Calculated properties

monoclinic Sn3S4 (C2/m), Zn interstitial by the study of a defect (r2SCAN+rVV10, against HSE06's band edges) → defect formation energy E_f (E_F at midgap, most favorable chemical potentials) 0.03 eV, energy to form the interstitial from its elemental reservoir at a mid-gap Fermi level -1.39 eV
InAlN2 (Pmc21), Ca on Al's site by the study of a defect (r2SCAN, against HSE06's band edges, with one trapped carrier's self-interaction removed) → defect formation energy E_f (E_F at midgap, most favorable chemical potentials) 2.69 eV
tetragonal ordered Mg0.5Hg0.5SiAs2 (I-4), Cl interstitial by the study of a defect (r2SCAN, against HSE06's band edges) → defect formation energy E_f (E_F at midgap, most favorable chemical potentials) 3.27 eV, energy to form the interstitial from its elemental reservoir at a mid-gap Fermi level 0.69 eV
wadsleyite (magnesium orthosilicate) (Imma), Ga incorporated on the Si sublattice by the study of a defect (r2SCAN, against HSE06's band edges, with one trapped carrier's self-interaction removed) → defect formation energy E_f (E_F at midgap, most favorable chemical potentials) -0.23 eV